AgNO3 in R-3c was studied in MACE-MPA-0 (machine-learned potential), where its relative energy vs. the R3c polymorph equals 0.000 meV atom⁻¹.